compound	space group	functional	formation energy [eV per atom]
NbMo7	Cmmm, #65	HSE	-0.05